Computed values

[harmonic transition-state theory on r2SCAN+rVV10//rev-vdW-DF2] the reaction SiH4* → SiH3* + H* on Co/Si-terminated CoSi(100) precovered with 1.3 iPr-amd per nm², 1.56 nm² cell, iPr-amd: N,N'-diisopropylacetamidinate (remark: the same calculation in rev-vdW-DF2 missed its lab check on clean surfaces' barriers; the saddle has no imaginary mode on a rigid slab; the saddle is mainly another motion than the bond's breaking; the slab's lower magnetic state isn't used): log10 of the backward rate constant in s⁻¹ (300 °C, per site at unit coverages) = 7.2, log10 of the reaction probability per collision from the gas (300 °C, if the layer doesn't block it) = 0.0